* MgYPt6 (space group P4/mmm), neutral Pt antisite on the Y site (Pt(Y)), 32-atom cell, from the pure elements: DFT (PBEsol) formation enthalpy 4.30 eV
* MgZnSi2N4 (space group I-4): evGW0@PBEsol calculated E_gap 4.72 eV
* In2CuMnS4 (space group I-42m), Re replacing Mn (Re(Mn)), 1 in 4: HSE06 hybrid DFT (remark: doubtful: it includes the strain energy of another functional's geometry) ΔE_sub 3.38 eV
* Hf2TaGe6 (space group C222): PET-OMAD-S (machine-learned potential) bulk modulus B0 131 GPa
* Hf3NbAl2 (space group P-3m1): SCAN+rVV10 density of states N(E) averaged over approximately EF ± 0.2 eV 0.848 states/eV per atom
* SnSi2Ge3 (space group C2221): GFN1-xTB (tight binding) bulk modulus B0 75 GPa
* InCrO2 (space group R-3m): PBEsol+DMFT max. long-lived d moment (PM state) 2.926 Bohr magnetons, maximum instantaneous local moment of a d shell 3.067 Bohr magnetons
* Al4Nb3C6 (space group R-3m), neutral C vacancy (next to 3 Al and 3 Nb), 52-atom cell, from the pure elements: r2SCAN+SOC formation enthalpy 1.11 eV